Relaxed structures from a DFT study of interstitial Li at the threading mixed (a+c) dislocation in AlN (P63mc)

They can include metastable forms and reference structures, such as a clean host or a free molecule. Learned potentials proposed many of the starting structures, and made any amorphous part.

The defect in the dipole's cell (Al336LiN336, charge +1), relaxed in r2SCAN:
673
Lattice="18.421 -18.8895 1.8583 18.7425 18.8895 -2.6399 0 0 9.9566" pbc="T T T"
N 22.888 11.663 -1.555
N 16.703 11.746 -1.477
Al 27.478 7.261 -1.409
N 19.825 11.702 -1.435
N 15.288 14.511 -1.373
Al 25.931 9.871 -1.275
N 18.457 14.422 -1.259
N 21.547 14.381 -1.291
Al 24.428 7.222 -1.08
Al 13.501 9.936 -1.146
Al 26.06 4.596 -1.037
Al 15.112 7.201 -0.998
Al 22.868 9.881 -1.006
Al 24.454 12.53 -1.029
N 20.383 17.1 -0.985
N 17.305 17.154 -0.976
Al 18.257 7.217 -0.885
Al 21.362 7.21 -0.911
Al 16.652 9.922 -0.945
Al 19.781 9.9 -0.897
Al 15.135 12.658 -0.939
Al 27.916 2.055 -0.774
Al 16.836 4.515 -0.796
Al 19.956 4.522 -0.765
Al 23.03 4.531 -0.835
Al 18.294 12.603 -0.803
Al 21.398 12.575 -0.832
Al 24.843 1.865 -0.66
Al 34.49 0.977 -0.643
Al 31.376 1.228 -0.635
Al 18.683 1.82 -0.574
Al 21.767 1.824 -0.594
Al 16.945 15.334 -0.613
Al 20.059 15.286 -0.587
Al 23.581 -0.875 -0.369
Al 26.627 -0.823 -0.44
N 31.935 4.746 -0.315
Al 18.901 18.009 -0.283
Al 25.465 -3.581 -0.097
Al 9.441 0.45 -0.074
Al 33.427 3.704 -0.09
N 30.393 -4.292 -0.006
N 7.096 4.411 -0.014
Al 6.549 0.776 0.05
Al 3.491 0.867 0.056
Al 27.194 -6.261 0.201
Al 13.183 -3.68 0.231
Al 28.667 -3.48 0.157
N 28.955 4.71 0.314
N 8.838 7.094 0.309
Al 5.43 3.535 0.387
N 10.378 4.265 0.483
N 27.426 7.279 0.472
N 10.41 9.906 0.469
Al 30.362 -6.143 0.559
N 8.716 -4.66 0.625
Al 8.621 3.429 0.602
Al 30.57 4.076 0.646
N 25.89 9.895 0.61
Al 11.769 -6.364 0.704
Al 7.197 6.202 0.704
N 11.969 7.11 0.659
N 7.168 -7.267 0.783
N 26.049 4.575 0.844
N 24.409 7.221 0.807
N 13.524 9.937 0.771
N 32.655 -1.572 0.906
Li 28.33 0.216 0.93
Al 29.006 6.464 0.888
N 15.129 7.189 0.915
N 22.845 9.895 0.886
N 24.404 12.568 0.859
Al 10.255 -9.007 0.971
Al 10.271 -3.866 0.99
N 13.682 4.407 0.966
Al 10.365 6.118 1.048
N 18.269 7.209 1.018
N 21.362 7.206 0.985
Al 27.464 9.037 1.04
N 16.662 9.925 0.963
N 19.775 9.909 1.002
N 15.153 12.67 0.97
Al 32.22 -3.394 1.097
N 16.859 4.493 1.112
N 19.976 4.508 1.135
N 23.042 4.518 1.058
N 18.281 12.623 1.099
N 21.366 12.601 1.064
Al 8.741 -6.406 1.195
N 5.813 -4.57 1.157
N 29.658 -0.966 1.216
N 24.872 1.85 1.242
N 28.017 1.994 1.169
Al 11.941 8.963 1.203
N 34.504 1.027 1.26
N 31.404 1.344 1.274
N 12.505 1.607 1.329
N 15.613 1.76 1.316
N 18.71 1.801 1.328
N 21.798 1.808 1.307
Al 25.974 6.37 1.313
N 20.007 15.322 1.314
N 16.901 15.36 1.292
Al 27.615 3.792 1.394
Al 13.559 6.253 1.421
Al 24.402 8.999 1.369
Al 13.523 11.769 1.366
N 7.79 -1.967 1.493
N 20.543 -0.905 1.54
N 23.638 -0.887 1.53
N 26.75 -0.779 1.501
Al 12.164 3.435 1.542
Al 22.921 6.319 1.548
Al 15.078 9.017 1.462
Al 22.903 11.66 1.534
N 4.719 -1.834 1.597
N 11.322 -1.334 1.629
N 14.36 -0.997 1.634
N 17.451 -0.919 1.572
Al 34.266 -0.808 1.6
Al 16.715 6.313 1.599
Al 19.836 6.315 1.637
Al 18.219 9.014 1.581
Al 21.326 8.997 1.551
Al 16.691 11.725 1.591
Al 19.822 11.691 1.644
N 18.846 18.053 1.615
N 22.321 -14.39 1.71
N 19.204 -14.339 1.724
Al 7.376 -3.746 1.72
N 22.36 -3.613 1.741
Al 15.325 3.58 1.719
Al 24.603 3.659 1.655
Al 15.26 14.451 1.685
N 19.256 -3.613 1.759
N 25.501 -3.579 1.812
Al 31.28 -0.528 1.765
N 9.414 0.482 1.789
Al 18.452 3.614 1.779
Al 21.545 3.618 1.76
N 33.376 3.761 1.78
Al 18.434 14.393 1.814
Al 21.533 14.36 1.792
Al 18.836 -17.981 1.938
N 16.156 -14.27 1.885
N 20.933 -11.686 1.873
N 24.079 -11.741 1.934
N 22.553 -9.019 1.941
N 20.948 -6.314 1.881
N 24.074 -6.316 1.927
N 16.183 -3.634 1.864
N 6.557 0.818 1.94
Al 26.428 1.061 1.942
N 17.839 -11.643 1.97
N 19.435 -8.989 1.96
N 17.851 -6.305 1.962
Al 4.383 -3.642 1.971
Al 14.132 0.832 2.01
N 3.508 0.897 1.954
Al 17.203 0.897 1.994
Al 20.287 0.908 1.981
Al 23.371 0.928 1.952
Al 33.055 1.97 2.031
N 16.352 -8.97 2.128
N 25.694 -9.039 2.065
N 27.211 -6.295 2.111
N 13.158 -3.758 2.098
N 28.663 -3.594 2.068
Al 29.803 1.952 2.128
Al 17.278 17.116 2.095
Al 20.356 17.072 2.091
Al 20.731 -15.298 2.211
N 14.788 -11.583 2.236
N 14.785 -6.337 2.183
Al 19.03 -1.802 2.213
Al 22.121 -1.797 2.191
Al 25.237 -1.744 2.194
Al 11.175 0.52 2.175
Al 17.668 -15.261 2.293
Al 15.955 -1.824 2.283
Al 28.358 -1.78 2.257
Al 9.485 -1.486 2.33
Al 6.338 -1.018 2.273
Al 3.237 -0.924 2.327
N 5.45 3.572 2.294
Al 19.377 -12.581 2.45
Al 22.474 -12.62 2.426
N 13.274 -8.964 2.445
Al 20.826 -4.504 2.382
Al 23.946 -4.491 2.409
Al 12.904 -1.968 2.392
N 30.396 3.726 2.417
Al 20.987 -9.902 2.514
Al 19.412 -7.197 2.527
Al 22.513 -7.21 2.501
N 30.413 -6.159 2.479
Al 17.75 -4.503 2.455
N 8.634 3.434 2.492
Al 16.326 -12.532 2.636
Al 17.907 -9.875 2.617
Al 24.105 -9.938 2.562
Al 25.644 -7.216 2.614
N 11.718 -6.338 2.583
Al 27.1 -4.471 2.58
Al 8.191 1.591 2.647
N 7.224 6.223 2.614
N 11.735 -11.58 2.668
Al 16.353 -7.194 2.691
Al 14.725 -4.547 2.652
Al 5.109 1.742 2.652
Al 2.027 1.8 2.654
Al 27.248 -9.956 2.759
N 10.145 -3.659 2.762
Al 31.985 4.591 2.811
N 28.962 6.369 2.77
Al 14.853 -9.834 2.875
N 10.206 -8.986 2.853
Al 28.802 -7.138 2.875
N 27.424 8.991 2.922
Al 13.329 -12.424 3.035
Al 13.301 -7.197 3.007
N 32.161 -3.434 2.974
Al 7.099 4.372 3.049
N 10.42 6.121 2.97
N 8.686 -6.357 3.075
Al 11.705 -4.548 3.097
Al 30.432 -4.336 3.076
N 11.975 8.955 3.12
N 25.932 6.319 3.198
Al 11.793 -9.829 3.261
N 27.54 3.68 3.268
N 13.587 6.239 3.332
N 24.37 8.974 3.257
N 13.548 11.783 3.284
Al 10.263 -7.235 3.445
N 12.146 3.445 3.435
N 22.89 6.287 3.442
Al 8.809 7.082 3.37
N 15.096 9.015 3.373
N 21.311 8.987 3.447
N 22.888 11.662 3.423
N 34.215 -0.764 3.492
N 24.558 3.601 3.547
Al 29.084 4.656 3.481
N 16.713 6.299 3.504
N 19.817 6.296 3.537
N 18.219 9.012 3.484
Al 10.382 9.902 3.531
N 16.705 11.742 3.5
N 19.826 11.701 3.544
N 7.277 -3.662 3.586
N 31.279 -0.532 3.64
N 15.305 3.559 3.626
Al 10.423 4.292 3.568
Al 27.482 7.254 3.573
N 15.296 14.502 3.602
Al 8.833 -4.618 3.742
N 18.422 3.587 3.683
N 21.507 3.583 3.659
Al 11.95 7.12 3.719
Al 25.932 9.868 3.705
N 18.458 14.422 3.72
N 21.548 14.381 3.687
N 18.851 -17.948 3.839
N 26.43 0.97 3.816
Al 13.501 9.934 3.833
Al 7.213 -7.243 3.882
N 4.315 -3.596 3.863
N 14.106 0.797 3.906
N 17.169 0.863 3.893
N 20.247 0.873 3.882
N 23.334 0.887 3.853
N 29.578 1.384 3.869
N 33.024 2.041 3.916
Al 26.067 4.592 3.946
Al 24.43 7.22 3.9
Al 24.455 12.529 3.95
Al 32.628 -1.672 3.956
Al 13.658 4.449 4.027
Al 15.113 7.2 3.981
Al 16.653 9.92 4.034
Al 22.869 9.881 3.973
Al 15.138 12.652 4.038
N 20.381 17.1 3.993
N 17.298 17.156 3.999
N 20.743 -15.27 4.113
N 18.988 -1.836 4.112
N 22.079 -1.831 4.092
N 25.181 -1.793 4.096
N 28.262 -1.689 4.118
N 11.155 0.551 4.05
Al 23.032 4.53 4.145
Al 18.258 7.216 4.093
Al 21.363 7.209 4.068
Al 19.782 9.9 4.081
Al 21.399 12.575 4.146
N 17.661 -15.229 4.189
N 15.914 -1.864 4.18
N 9.428 -1.385 4.233
N 6.279 -0.964 4.176
N 3.178 -0.877 4.227
Al 16.836 4.514 4.183
Al 19.957 4.522 4.213
Al 18.295 12.602 4.175
N 19.369 -12.562 4.346
N 22.484 -12.596 4.328
Al 5.825 -4.591 4.255
N 17.706 -4.534 4.349
N 20.796 -4.527 4.283
N 23.931 -4.516 4.317
N 12.884 -2.023 4.271
Al 34.497 0.975 4.335
Al 24.833 1.866 4.337
Al 27.89 2.037 4.252
N 20.979 -9.895 4.414
N 19.386 -7.208 4.423
N 22.504 -7.218 4.405
Al 31.454 1.203 4.371
Al 12.505 1.673 4.399
Al 15.594 1.791 4.39
Al 18.683 1.819 4.404
Al 21.766 1.824 4.386
Al 16.947 15.333 4.365
Al 20.06 15.286 4.391
N 16.294 -12.52 4.524
N 17.879 -9.874 4.51
N 24.116 -9.929 4.47
N 25.658 -7.216 4.527
N 14.663 -4.586 4.536
N 27.109 -4.463 4.49
Al 29.578 -0.485 4.461
N 8.139 1.653 4.538
Al 17.374 -17.043 4.57
N 16.305 -7.216 4.581
Al 7.737 -2.041 4.592
Al 17.43 -0.896 4.649
Al 20.512 -0.89 4.615
Al 23.594 -0.877 4.602
Al 26.659 -0.8 4.604
N 1.977 1.844 4.553
N 5.065 1.789 4.551
N 27.275 -9.961 4.676
Al 4.688 -1.866 4.674
Al 11.292 -1.213 4.724
Al 14.344 -0.954 4.71
N 31.836 4.637 4.669
Al 18.9 18.01 4.695
Al 19.243 -14.373 4.807
Al 22.343 -14.418 4.784
N 14.799 -9.867 4.764
N 28.833 -7.145 4.794
Al 19.239 -3.598 4.838
Al 22.333 -3.601 4.817
N 13.243 -12.521 4.915
N 13.242 -7.233 4.891
Al 16.18 -3.608 4.95
Al 25.462 -3.571 4.884
Al 9.44 0.451 4.904
Al 33.409 3.691 4.895
Al 16.21 -14.317 4.976
Al 24.075 -11.752 5.004
Al 20.947 -11.7 4.951
Al 19.444 -8.99 5.041
Al 22.547 -9.019 5.014
Al 17.854 -6.295 5.047
Al 20.938 -6.305 4.959
Al 24.053 -6.309 4.998
N 11.621 -4.63 4.966
N 30.392 -4.306 4.967
Al 6.548 0.777 5.029
Al 3.49 0.867 5.035
N 7.095 4.412 4.964
Al 17.869 -11.661 5.056
N 11.743 -9.874 5.143
Al 25.676 -9.036 5.135
Al 28.658 -3.507 5.107
Al 16.373 -8.978 5.219
Al 27.19 -6.264 5.185
Al 13.182 -3.681 5.21
Al 14.826 -11.633 5.342
N 10.206 -7.274 5.324
Al 14.804 -6.318 5.278
N 28.995 4.63 5.336
N 8.838 7.096 5.287
Al 5.429 3.536 5.365
N 27.44 7.252 5.449
N 10.41 9.913 5.447
Al 13.315 -8.977 5.541
Al 30.362 -6.146 5.538
N 10.378 4.266 5.461
N 8.716 -4.661 5.603
Al 8.621 3.43 5.58
N 11.968 7.112 5.637
N 25.896 9.886 5.588
Al 11.769 -6.366 5.683
Al 7.197 6.204 5.683
N 13.523 9.94 5.749
Al 11.792 -11.611 5.768
N 7.169 -7.268 5.763
Al 30.55 3.817 5.759
N 26.058 4.561 5.826
N 24.415 7.215 5.786
N 24.407 12.564 5.837
N 32.641 -1.594 5.864
N 13.682 4.407 5.944
Al 29.019 6.41 5.869
N 15.129 7.19 5.893
N 16.663 9.924 5.941
N 22.848 9.892 5.864
N 15.155 12.67 5.948
Al 10.257 -9.01 5.953
Al 10.271 -3.867 5.969
N 23.046 4.512 6.037
Al 10.365 6.119 6.026
N 18.27 7.209 5.997
N 21.365 7.204 5.963
Al 27.47 9.017 6.015
N 19.776 9.907 5.981
N 21.367 12.599 6.043
N 5.813 -4.571 6.135
Al 32.232 -3.42 6.071
N 27.941 1.947 6.128
N 16.859 4.493 6.09
N 19.977 4.507 6.113
N 18.282 12.622 6.077
Al 8.742 -6.407 6.174
N 34.483 1.039 6.242
N 31.415 1.396 6.239
N 24.873 1.832 6.23
Al 11.941 8.966 6.182
N 29.563 -0.549 6.334
N 12.505 1.607 6.307
N 15.612 1.76 6.294
N 18.709 1.8 6.307
N 21.796 1.804 6.287
Al 25.98 6.356 6.291
Al 24.405 8.994 6.346
Al 13.523 11.774 6.344
N 20.009 15.321 6.292
N 16.905 15.359 6.271
Al 27.615 3.743 6.386
Al 13.559 6.253 6.4
Al 15.078 9.018 6.44
N 17.321 -16.997 6.468
N 7.79 -1.967 6.471
N 17.448 -0.92 6.55
N 20.533 -0.908 6.517
N 23.61 -0.897 6.503
N 26.655 -0.825 6.493
Al 12.164 3.435 6.52
Al 22.924 6.314 6.526
Al 21.328 8.995 6.529
Al 22.905 11.658 6.512
N 4.718 -1.834 6.575
N 11.32 -1.336 6.607
N 14.358 -0.998 6.613
Al 34.268 -0.804 6.576
Al 24.608 3.644 6.635
Al 16.715 6.313 6.577
Al 19.837 6.314 6.615
Al 18.22 9.014 6.559
Al 16.692 11.724 6.57
Al 19.824 11.69 6.622
N 18.858 18.053 6.592
N 22.319 -14.389 6.688
N 19.198 -14.34 6.703
Al 7.377 -3.747 6.698
N 19.254 -3.615 6.738
N 22.356 -3.618 6.723
Al 31.34 -0.533 6.709
Al 15.325 3.58 6.698
Al 21.547 3.615 6.738
Al 15.264 14.449 6.668
N 16.181 -3.636 6.843
N 25.486 -3.591 6.792
N 9.414 0.482 6.767
Al 18.452 3.614 6.758
N 33.378 3.785 6.764
Al 18.437 14.391 6.793
Al 21.534 14.358 6.77
Al 18.837 -17.982 6.918
N 16.136 -14.277 6.862
N 20.93 -11.687 6.851
N 24.08 -11.739 6.913
N 17.829 -11.648 6.948
N 19.431 -8.993 6.938
N 22.552 -9.021 6.918
N 17.847 -6.31 6.941
N 20.946 -6.318 6.86
N 24.072 -6.322 6.904
Al 4.384 -3.642 6.949
N 6.556 0.817 6.918
N 3.506 0.897 6.933
Al 23.369 0.919 6.93
Al 26.466 1 6.881
Al 29.562 1.316 6.919
N 25.697 -9.032 7.045
N 28.667 -3.486 6.99
Al 14.132 0.832 6.988
Al 17.201 0.896 6.972
Al 20.284 0.906 6.959
Al 33.036 2.002 7.044
N 16.342 -8.983 7.107
N 27.221 -6.267 7.093
N 13.157 -3.76 7.077
Al 28.264 -1.65 7.141
Al 17.297 17.116 7.077
Al 20.362 17.072 7.07
Al 20.728 -15.298 7.189
N 14.758 -11.619 7.223
N 14.782 -6.342 7.162
Al 19.024 -1.804 7.191
Al 22.105 -1.802 7.17
Al 25.183 -1.771 7.176
Al 11.175 0.52 7.153
Al 17.659 -15.261 7.271
Al 15.953 -1.825 7.262
Al 9.484 -1.485 7.308
Al 6.338 -1.018 7.251
Al 3.236 -0.924 7.305
N 5.45 3.572 7.272
Al 19.372 -12.582 7.428
Al 22.473 -12.619 7.404
N 13.268 -8.974 7.423
Al 17.747 -4.506 7.434
Al 20.822 -4.508 7.361
Al 23.942 -4.503 7.39
Al 12.903 -1.969 7.371
Al 20.985 -9.904 7.492
Al 24.107 -9.935 7.54
Al 19.41 -7.2 7.505
Al 22.512 -7.214 7.48
N 30.41 -6.142 7.46
Al 27.125 -4.422 7.546
N 8.634 3.434 7.47
N 30.42 3.728 7.542
Al 16.317 -12.539 7.618
N 11.724 -11.6 7.642
Al 17.902 -9.879 7.596
Al 25.65 -7.203 7.591
N 11.718 -6.343 7.562
Al 14.723 -4.55 7.63
Al 8.191 1.591 7.626
Al 5.108 1.742 7.63
Al 2.025 1.801 7.632
N 7.224 6.223 7.592
Al 27.249 -9.953 7.738
Al 16.348 -7.202 7.67
N 10.145 -3.662 7.742
N 28.955 6.392 7.744
N 10.207 -8.995 7.833
Al 31.975 4.637 7.787
Al 14.84 -9.856 7.853
Al 28.803 -7.129 7.855
N 32.174 -3.436 7.95
N 10.421 6.121 7.948
N 27.421 8.996 7.898
Al 13.286 -12.498 8.008
Al 13.299 -7.205 7.985
Al 7.099 4.372 8.027
N 8.688 -6.361 8.053
Al 11.704 -4.551 8.076
Al 30.443 -4.316 8.061
N 11.976 8.956 8.098
Al 11.791 -9.849 8.241
N 25.93 6.321 8.178
N 24.369 8.975 8.235
N 27.526 3.681 8.25
N 13.587 6.239 8.31
Al 8.809 7.082 8.348
N 13.547 11.786 8.26
Al 10.263 -7.242 8.423
N 12.146 3.446 8.413
Al 29.07 4.663 8.409
N 22.888 6.287 8.42
N 15.096 9.017 8.351
N 21.311 8.987 8.425
N 34.247 -0.761 8.465
N 24.553 3.602 8.526
Al 10.424 4.293 8.547
N 16.713 6.299 8.483
N 19.816 6.296 8.515
N 18.219 9.013 8.462
Al 10.383 9.902 8.509
N 7.278 -3.664 8.564
N 31.371 -0.533 8.559
N 15.305 3.559 8.604
N 21.506 3.583 8.637
Al 8.833 -4.621 8.72
N 18.422 3.588 8.661
Al 11.95 7.12 8.697
N 18.845 -17.947 8.819
N 4.316 -3.598 8.841
N 23.335 0.884 8.833
N 26.441 0.97 8.794
N 29.514 1.222 8.813
Al 7.216 -7.25 8.859
N 14.106 0.797 8.884
N 17.169 0.863 8.871
N 20.247 0.873 8.861
N 33.004 2.046 8.924
N 28.211 -1.693 9.018
Al 32.684 -1.667 8.957
N 11.156 0.551 9.028
Al 13.658 4.449 9.005
N 20.742 -15.27 9.091
N 18.986 -1.835 9.091
N 22.071 -1.832 9.073
N 25.146 -1.811 9.084
N 17.66 -15.226 9.165
Al 5.827 -4.594 9.232
N 12.885 -2.023 9.25
N 15.914 -1.863 9.158
N 9.429 -1.385 9.211
N 6.281 -0.965 9.154
N 3.182 -0.878 9.205
N 19.371 -12.561 9.324
N 22.484 -12.596 9.306
N 17.707 -4.533 9.327
N 20.796 -4.528 9.262
N 23.93 -4.523 9.298
Al 29.697 -0.694 9.322
N 20.98 -9.895 9.392
N 24.117 -9.928 9.448
N 19.387 -7.207 9.402
N 22.504 -7.22 9.384
Al 12.505 1.674 9.377
Al 15.594 1.791 9.368
Al 17.367 -17.039 9.549
N 16.301 -12.511 9.504
N 17.882 -9.87 9.488
N 25.66 -7.213 9.503
N 14.664 -4.584 9.514
N 27.128 -4.452 9.465
N 8.14 1.653 9.516
N 1.978 1.844 9.531
N 5.066 1.788 9.529
N 16.308 -7.212 9.558
Al 7.738 -2.042 9.57
Al 17.429 -0.895 9.627
Al 20.508 -0.889 9.595
N 27.277 -9.96 9.654
N 14.805 -9.852 9.738
Al 4.691 -1.867 9.652
Al 11.293 -1.213 9.703
Al 14.344 -0.954 9.688
Al 19.244 -14.372 9.785
Al 22.343 -14.418 9.762
N 28.836 -7.144 9.772
Al 19.24 -3.597 9.816
Al 22.334 -3.602 9.794
N 13.252 -12.485 9.883
Al 20.948 -11.7 9.93
N 13.243 -7.229 9.869
Al 20.939 -6.305 9.937
N 11.622 -4.629 9.945
Al 16.181 -3.607 9.928
Al 16.215 -14.307 9.957
Al 24.076 -11.752 9.981
Al 17.874 -11.656 10.035
Al 19.446 -8.988 10.02
Al 22.548 -9.019 9.993
Al 17.856 -6.293 10.024
Al 24.053 -6.313 9.978
N 11.744 -9.866 10.122
Al 25.677 -9.035 10.111
Al 16.377 -8.971 10.195
Al 14.831 -11.616 10.308
N 10.205 -7.271 10.303
Al 14.805 -6.316 10.255
Al 13.317 -8.973 10.517
Al 11.792 -11.605 10.74
N 17.319 -16.995 11.446
